Computed values

## initially clean wurtzite ZnO(10-10) surface after adsorption of 3.0 HCl molecules per nm², lateral cell area of 1.34 nm²
r2SCAN+rVV10 results
energy of the highest occupied electronic state in the slab's upper half, with the vacuum level at zero: -6.78 eV
LUMO energy of the top half of the slab with respect to the vacuum level: -5.03 eV

## adatom–rest-atom Si(111)(2×2) dosed from the pristine state to 7.8 adsorbed HF per nm², lateral cell area of 1.53 nm²
HSE06//r2SCAN+rVV10 results
remark: a rebuilt layer, which a real surface needn't reach; r2SCAN+rVV10 missed its lab check on level shifts
energy of the highest occupied electronic state in the slab's upper half, with the vacuum level at zero: -6.47 eV
LUMO energy of the top half of the slab with respect to the vacuum level: -4.69 eV

## initially bare rutile SnO2(110), after replacing 0.8 O per nm² by S, lateral cell area of 1.29 nm²
HSE06//r2SCAN+rVV10 results
remark: sensitive to the slab's thickness
energy of the highest occupied electronic state in the slab's upper half, with the vacuum level at zero: -7.70 eV
LUMO energy of the top half of the slab with respect to the vacuum level: -6.23 eV

## initially bare rutile GeO2(110), after replacing 1.9 O per nm² by 2 F each, 1.07 nm² cell
r2SCAN+rVV10 results
remark: sensitive to the slab's thickness
energy of the highest occupied electronic state in the slab's upper half, with the vacuum level at zero: -8.76 eV
LUMO energy of the top half of the slab with respect to the vacuum level: -5.85 eV

## hydroxylated α-Al2O3(1-102), with 4.1 terminal OH and 4.1 bridging OH per nm², after adsorbing 4.9 HF per nm², 1.22 nm² cell
r2SCAN+rVV10 results
remark: the starting surface has a lower form
energy of the highest occupied electronic state in the slab's upper half, with the vacuum level at zero: -7.01 eV
LUMO energy of the top half of the slab with respect to the vacuum level: -1.09 eV

## (0001) face of β-Si3N4 (6.0 OH + 6.0 NH per nm²) after adsorption of 1.3 HF per nm², lateral cell area of 1.50 nm²
r2SCAN+rVV10 results
remark: a rebuilt layer, which a real surface needn't reach; the starting surface has a lower form
energy of the highest occupied electronic state in the slab's upper half, with the vacuum level at zero: -5.62 eV
LUMO energy of the top half of the slab with respect to the vacuum level: -0.99 eV

## initially bare Si0.5Ge0.5(100)-p(2×2) with buckled dimers after adsorption of 4.9 Cl per nm², lateral cell area of 1.23 nm²
HSE06//r2SCAN+rVV10 results
remark: one random arrangement of the alloy; r2SCAN+rVV10 missed its lab check on level shifts
energy of the highest occupied electronic state in the slab's upper half, with the vacuum level at zero: -6.28 eV
LUMO energy of the top half of the slab with respect to the vacuum level: -5.29 eV